Computed values

Compound & Symmetry & Theory & Calculated bandgap energy [eV] \\
\hline
Cs$_{2}$TeS$_{2}$ & Cmc2$_{1}$ & HSE06 & 2.16 \\